compound & space group & system & theory & remark & highest optical phonon frequency at Γ [cm^-1] \\
\hline
rhombohedral Al2PSb & R3m, No. 160 & +2.25% uniaxial strain along [0001] & HSE06 & without LO-TO splitting & 427 \\